Calculated properties

crystal	space group	method	m_e* [m0]
BaNbBiO6	P312	DFT-r2SCAN	0.54